Simulation summary

Calculations on cubic CoFeNi2 in Fm-3m with r2SCAN meta-GGA yield a density of states within about 0.2 eV of the Fermi energy of 0.836 states/eV per atom, an average Fermi velocity of 3.950 10⁵ m/s, an electron spin polarization in an energy window around EF of -68.54 % and a largest atomic spin magnetic moment of 3.018 μB. With DFT (PBEsol), we obtain for hexagonal C2HfSi in P6_3mc (external pressure of 5 GPa) (remark: doubtful) a mean electronic dielectric constant ε∞ of 13.04 and an orientationally averaged refractive index in the long-wavelength limit of 3.611. With DFT (PBEsol), we obtain for monoclinic NbO6RuSr2 in C2/m a calculated band gap Eg of 0.0 eV. Calculations on SrCdAsF in P4/nmm with DFT (PBEsol) yield a ρ of 5.954 g cm⁻³, a mean nearest-neighbour (NN) spacing of 2.624 angstrom, a lattice parameter along the a axis of 4.254 angstrom, a c-axis lattice parameter of 9.062 angstrom and an As-site bond length averaged over the 4 nearest neighbours of 2.751 angstrom. With SevenNet-l3i5 (machine-learned potential), we obtain for Ba2YCu3O8 in P4/mmm (-2% biaxial strain in the (001) plane) a mean atomic volume of 13 Å³ per atom. With DFT (PBE), we obtain for trigonal CaO3Sr2 in P-3m1 (biaxially strained by +2.4% in the (0001) plane, cell otherwise fixed) a calculated band gap Eg of 3.3 eV. With DFT (PBE), we obtain for CdHgZn2S4 in P3m1 (+2.4% biaxial strain in the (0001) plane, other dimensions held) an E_strain of 9.946 meV/atom and an average of the two in-plane principal stresses (tension taken as positive) of 2.812 GPa. With DFT (PBE), we obtain for monoclinic Al2GaN4Sb in Pm (remark: doubtful: it includes the strain energy of another functional's geometry) a ΔHf of -0.5 eV/atom.